DFT results

HSE06 ΔSCF on r²SCAN+rVV10 geometries gives an O atom (in C8H10O2Ru; bonded to C) of the adsorbed product of the step Ru(dmbd)(CO)3 → Ru(dmbd)(CO)2* + CO (dmbd = 2,3-dimethylbutadiene) on monoclinic HfO₂(-111) hydroxylated to 2.3 bridged and 2.3 terminal OH groups/nm² (0.76 nm⁻² coverage) (remark: its lab check passed, but had no case like this; the product may have lower forms) an O 1s BE (vs. E_vac of the adsorbate-free surface, one-point calibration to experiment) of 538.28 eV and a ΔBE(O 1s) vs. the substrate peak of 3.08 eV.